r2SCAN+U run on Co3As2O6 [I-43m] finished: energy of formation = -1.30 eV/atom
r2SCAN+rVV10 run on metaboric acid [#76] finished: energy of formation = -1.98 eV/atom; vs measured: HBO2 (phase not stated): formation enthalpy -794.25 kJ/mol (298.15 K)
DFT-r2SCAN run on Ti3SnH2 [#131] finished: energy of formation = -0.48 eV/atom
DFT-PBEsol run on VNiP [#129] finished: energy of formation = -0.80 eV/atom
r2SCAN+U run on cobalt trifluoride [#20] finished: energy of formation = -2.11 eV/atom; vs measured: CoF3 (R-3c): formation enthalpy -187 kcal/mol (single crystal, 298 K)
DFT-r2SCAN run on NaPd4Si4 [#97] finished: energy of formation = -0.52 eV/atom
r2SCAN+rVV10 run on LiReMn2H6 [Fm-3m] finished: energy of formation = -0.10 eV/atom
r2SCAN+rVV10 run on OsOF3 [#87] finished: energy of formation = -1.72 eV/atom
DFT-r2SCAN run on NaYB2C6 [P-6m2] finished: energy of formation = -0.07 eV/atom
r2SCAN+U run on NiGaF6 [#148] finished: energy of formation = -2.35 eV/atom
DFT-PBE run on Os7Ir2Cu [#187] finished: energy of formation = 0.01 eV/atom
r2SCAN+rVV10 run on Rb2UBr6 [#12] finished: energy of formation = -1.85 eV/atom